| Formula | Symmetry | System | Theory | Remark | Result |
|---|---|---|---|---|---|
| bare Rh(111) | - | C atom (bonded to 3 H, and to 3 Rh of the surface) of intact adsorbed CH3, coverage 1.01 per nm² | RPBE ΔSCF on r2SCAN+rVV10 geometries | - | C 1s binding energy (referenced to the Fermi level, calibrated to one measured line) 284.10 eV |
| monoclinic HfO2(001) on amorphous SiO2 | - | O vacancy (charge -1; spin moment 1 μB; 0.6 Å into the amorphous SiO2 from the interface; nearest its centre are Si at 1.3 Å, Hf at 2.0 Å and O at 2.3 Å) in a stack | PBEsol on HSE06 geometries | atoms' shifts narrowly missed their lab check; one small model of the interface | defect-induced O 1s XPS binding energy shift in the initial-state approximation for the one atom of the highest-valued of 3 types located 2.7 Å from the center of the defect -0.26 eV; defect-induced initial-state Si 2p CLS of a single atom at 2.8 Å from the centre of the defect -0.40 eV; defect-induced initial-state O 1s binding-energy shift for one atom 2.8 Å from the defect center (lower-valued of 2 site types at that distance) -0.68 eV; defect-induced initial-state O 1s binding-energy shift for one atom 2.8 Å from the defect center (higher-valued of 2 site types at that distance) -0.36 eV; defect-induced initial-state O 1s CLS of a single atom at 3.0 Å from the centre of the defect -0.20 eV; defect-induced initial-state O 1s binding-energy shift for one atom 3.1 Å from the defect center (lower-valued of 2 site types at that distance) -0.38 eV |
| reaction Ru(cymene)(chd)(g) + 5 CH3CH(CH3)OH(g) → Ru(s) + 5 CH3C(CH3)O(g) + 8 C2H4(g) | - | chd: 1,3-cyclohexadiene, cymene: p-cymene | ωB97M(2) with measured sublimation enthalpies | the same calculation in ωB97M-V missed its lab check | enthalpy change of the reaction at 298 K 6.68 eV |
| Si substituting for Ni at the coincidence interface of Si-terminated NiSi2(111) with N-terminated TiN(111) | - | most stable site, one antisite atom per 0.88 nm², matched at 7:12 surface cells, rotated by 10.9°, TiN strained by -2.8% and -2.8% | r2SCAN | an idealized interface, with no sites tried inside the TiN | shortest Si-Si bond length at the antisite atom 2.37 angstrom; r<sub>min</sub>(Si-N), measured from the antisite atom 2.97 angstrom; Si-antisite Bader charge -0.18 e; Voronoi volume of the Si antisite 15.6 Å^3 |
| In-Ga-O in the amorphous phase (In:Ga at. ratio 1:5) | - | O atom (neighbours Ga at 1.82 Å (which has 4 O), Ga at 1.92 Å (5 O), Ga at 2.02 Å (5 O)), defect-free quenched configuration #8 | LAK ΔSCF on r2SCAN geometries | not checked against measurements; a learned potential made the glass | core-electron binding energy shift ΔCEBE of O 1s from the O mean in the defect-free film -0.43 eV |
| diamond cubic Si | - | H–Au defect pair (H<sub>i</sub>–Au<sub>Si</sub>), lowest-energy structure taken separately for each charge | HSE06 | - | formation energy change ΔE<sub>form</sub> at the VBM for defect charge +1 and a -1.5% hydrostatic change in cell volume 61 meV; formation energy change ΔE<sub>form</sub> at the VBM for defect charge +1 and a +1.5% hydrostatic change in cell volume -62 meV; formation energy relative to the unstrained crystal at -2% biaxial strain in the (001) plane, most stable orientation, defect charge +1, Fermi energy at the valence band edge 10 meV; formation energy relative to the unstrained crystal at +2% biaxial strain in the (001) plane, most stable orientation, defect charge +1, Fermi energy at the valence band edge -202 meV; ΔE<sub>form</sub> (-1% strain, uniaxial stress ∥ [110], q = +1, E<sub>F</sub> at VBM, most stable orientation) 28 meV; ΔE<sub>form</sub> (+1% strain, uniaxial stress ∥ [110], q = +1, E<sub>F</sub> at VBM, most stable orientation) -84 meV |
| Ni/Si-terminated NiSi(010) with F in a subsurface interstitial position | - | lattice axes b < a < c, F coverage 10.4 nm⁻² (6 atoms per cell), most weakly bound adatom in its most stable site up to 2.15 Å deep, other adatoms remaining on the surface | r2SCAN+rVV10 on rescaled rev-vdW-DF2 geometries | the same calculation in rev-vdW-DF2 missed its lab check on pure metals; a whole plane shifted sideways, so it may depend on the slab's size; metastable, as a structure with a displaced host atom lies lower; reference state: metastable, as a structure with a displaced host atom lies lower | energy relative to the F adatom 3.57 eV |
| α-cristobalite SiO<sub>2</sub>(101) surface with 4.9 single silanol groups per nm² | - | band of the antisymmetric Hf-O stretch of O bonded to C and Hf (one mode per cell) at the reacting site after the step O-H* + Hf(OEt)4 → O-Hf(OEt)3* + EtOH, supercell cross-section 1.6 nm² | rev-vdW-DF2 | such values missed their lab check in r2SCAN+rVV10; the product may have lower forms | harmonic vibrational frequency 494 1/cm |
| bare (111)-oriented nickel surface | - | ordered monolayer of the alkyne C10H18 (R-C≡CH → RCC* + ½ H2, R = octyl), surface density 4.81 molecules per nm², 1 in each cell | rev-vdW-DF2 | - | no. of gauche bonds in tails 0 per cell; average number of molecule–surface bonds 6 per molecule; mean bond length between adsorbate C and surface Ni 1.98 angstrom |
| clean (110)-oriented platinum surface | - | recoil ejection of Pt from the surface, topmost Pt atom kicked along the outward surface normal, bonded by 7 Pt-Pt bonds, 0.87 nm² supercell, T = 0 K | PBEsol on r2SCAN geometries | the same calculation in r2SCAN missed its lab check on differences between elements' cohesive energies | energy cost of removing a neutral platinum atom with all atomic positions fixed 6.95 eV |
| an intermediate of the gas-phase ligand exchange SnCl2 + AlH(CH3)2 → SnHCl + Al(CH3)2Cl | - | singlet, with both the old and the new bonds | PW6B95-D3(BJ)//ωB97X-D3(BJ) | not checked against measurements | enthalpy relative to the separated reactants at 298 K -141.2 kJ mol⁻¹ |
| wurtzite ZnO | - | Sn–Ag defect pair (SnZn–AgZn), charge +1, atom: Ag with 4 O at 2.19 to 2.53 Å, part of the defect | r2SCAN ΔSCF | such values missed their lab check, which had only other elements | Ag 3d XPS chemical shift vs. Ag on the Zn site (q = -1) 1.02 eV; initial-state component of the Ag 3d XPS chemical shift, referenced to silver substituting for zinc in the -1 charge state 1.13 eV; Ag 3d XPS shift due to final-state effects (referenced to silver substituting for zinc in the -1 charge state) -0.11 eV |
| Si replacing Ga near the interface of Si<sub>3</sub>N<sub>4</sub> on the polar Al<sub>0.25</sub>Ga<sub>0.75</sub>N surfaces | - | Al<sub>0.25</sub>Ga<sub>0.75</sub>N side of interface 1 (metal face (0001), against Si<sub>3</sub>N<sub>4</sub>), 5.8 Å deep, coordinated by 4 N | HSE06 | one site in one model | net spin polarization N↑ − N↓ in charge state +1 0.00 Bohr magnetons; distance from the Si atom to its nearest bonded neighbor, N, in the +1 charge state 1.782 angstrom; IAO-based partial atomic charge on Si at total charge +1 1.44 e |
| amorphous Ga-Zn oxide (Ga:Zn = 2:1) | - | random O atom, defect-free | LAK with a full core hole on r2SCAN geometries | such values missed their lab check; a learned potential made the glass | arithmetic mean of the oxygen K-edge onsets of 64 sites (defined at 0.25 Mb, 1 eV spectral broadening, energy axis calibrated with the measured ZnO peak) 532.62 eV; lowest O K-edge XAS onset energy among 64 sites (at a cross section of 0.25 Mb, broadened by 1 eV, aligned to the experimental ZnO peak) 531.66 eV; highest O K-edge XAS onset energy among 64 sites (at a cross section of 0.25 Mb, broadened by 1 eV, aligned to the experimental ZnO peak) 533.36 eV; 1σ width of the distribution of O K-edge absorption onset energies over 64 sites 0.40 eV; mean O K-edge onset energy of the 30 sites coordinated by 2 Ga and 1 Zn (at a cross section of 0.25 Mb, 1 eV broadening, aligned to the experimental ZnO peak) 532.60 eV; mean O K-edge onset energy of the 4 sites coordinated by 2 Ga and 2 Zn (at a cross section of 0.25 Mb, 1 eV broadening, aligned to the experimental ZnO peak) 532.76 eV |
| the reaction CF3CHO* → CF3CO* + H* on Ir(111) precovered with 2.9 I per nm² | - | 1.03 nm² cell | optB88-vdW//rev-vdW-DF2 | not checked against measurements | ΔE<sub>r</sub> (each adsorbed species calculated separately) -0.44 eV |
| amorphous In-Ga oxide (In:Ga = 1:2) | - | O atom (bonded to 3 Ga; 2.88 Å from the defect) at an O vacancy (charge +2; the missing O was bonded to 1 In and 2 Ga; nearest metals Ga at 2.1 Å, In at 2.1 Å, Ga at 2.2 Å, Ga at 2.6 Å and Ga at 3.4 Å) | HSE06 on r2SCAN geometries | such values missed their lab check; a learned potential made the glass | ¹⁷O QCC (C_Q) 4.51 MHz |
| clean AlAs(110) | - | reaction SbH3(g) → SbH2* + H* (dissociative adsorption; SbH2 goes to the Al atom and H to the As atom) at two bonded surface atoms (bare Al and bare As), 1.36 nm² cell | transition-state theory on RPBE//r2SCAN+rVV10 | r2SCAN+rVV10 missed its lab check on barriers | log10 of the reaction rate per free site (s⁻¹) from the gas phase at 1 Torr and 400 °C -2.6; log10 of the reaction rate per free site (s⁻¹) from the gas phase at 1 Torr and 550 °C -1.6; log10 of the reaction rate per free site (s⁻¹) from the gas phase at 1 Torr and 700 °C -0.9 |
| a single Al adatom on Al(111) with Au in a quarter of its top layer | - | - | transition-state theory on r2SCAN+rVV10 | not checked against measurements; the added element's arrangement is assumed; the prefactor is assumed, and may be tenfold off | per-path rate constant for adatom exchange with a surface atom at 25 °C 5.6e+06 s⁻¹; per-path rate constant for adatom exchange with a surface atom at 100 °C 8.7e+07 s⁻¹; per-path rate constant for adatom exchange with a surface atom at 250 °C 2e+09 s⁻¹; per-path rate constant for adatom exchange with a surface atom at 400 °C 1.1e+10 s⁻¹ |
| first intermediate in the aqueous cleavage of the Si-O bond of SiF3-OZr(OH)3 (a cluster model of a silicate of Zr) by F⁻ | - | 3 further explicit waters, etchant at 1 mol/L, associative path; at this point: adduct | ωB97M-V/SMD//B3LYP-D4 | - | Wiberg bond index of the Si–O bond to the leaving group 0.79; net atomic charge of the silicon centre from intrinsic atomic orbitals 2.01 e; leaving O atom charge (IAO) -0.98 e |
| the aqueous oxidation of the Ge-H bond of Ge(SiH3)3-H (a cluster model of SiGe) by ClO⁻ | - | 3 further explicit waters, etchant at 1 mol/L, one-step oxidation | LC-ωPBE-D3(BJ)/SMD//B3LYP-D4 | this method missed its lab check; B3LYP-D4 and ωB97M-V disagree, so the saddle may be misplaced; only the oxidant's O transfer was searched, and its Cl transfer may be much faster; ωB97M-V's barriers for Ge and SiGe are far above those from measured etch rates | Gibbs energy of activation at 25 °C taken as the largest increase from the reactants or any preceding minimum 135.6 kJ mol⁻¹; log10 of the Eyring rate constant per bond (s⁻¹) at 25 °C and 1 M etchant -11.0 |
| α-Al<sub>2</sub>O<sub>3</sub> | No. 167 | Si–Ca defect pair (SiAl–CaAl), charge +1, spin 1/2, about C1 symmetry, nucleus: Al with 6 O at 1.80 to 2.18 Å, 2.18 Å from the atom with the most spin | HSE06 | - | aluminum-27 nuclear quadrupole coupling eQV_zz/h -6.88 MHz; quadrupole asymmetry parameter 0.82; atomic spin population (Voronoi partitioning) -0.007 electrons; site-projected net spin of s character (PAW sphere) -0.003 electrons; p contribution to the site's PAW-sphere spin magnetisation -0.004 electrons; integrated d spin density inside the atomic PAW sphere -0.001 electrons |
| Be:Hf<sub>0.5</sub>Zr<sub>0.5</sub>O<sub>2</sub> in the antipolar Pbca phase, 3.12 cation% Be, with compensating V_O on 1.56% of O sites | - | lattice-matched to the polar phase's (001) plane under 0% biaxial strain, own minimum-energy orientation, cation disorder from a single Zr<sub>16</sub>Hf<sub>15</sub>BeO<sub>63</sub> SQS | HSE06 on r2SCAN+rVV10 geometries | not checked against measurements | film energy relative to the polar orthorhombic phase (Pca2_1) film 3.1 meV per formula unit |
| bare AlN (10-10) substrate | - | surface Al atom (bonded to 3 N, and to F of the adsorbate; level with the adsorbate-free surface's top heavy atom; one of 2 alike) beside reacted XeF2 (split into Xe (on Al) and 2 × F (on Al)), surface coverage 1.08 nm⁻² | r2SCAN ΔSCF on r2SCAN+rVV10 geometries | its lab check passed, but had no case like this; other products may be lower; less sure, as electrons probably drifted into a level that the hole pulls down | Al 2p3/2 core-level shift with respect to the substrate line 0.55 eV; core-hole screening contribution to the Al 2p3/2 BE shift relative to the substrate signal 0.43 eV |
| TaN | P-62m | W migration by the interstitial mechanism | r2SCAN | not checked against measurements; may not be converged with the cell's size | highest saddle-point energy along the W diffusion path relative to bulk W 12.69 eV |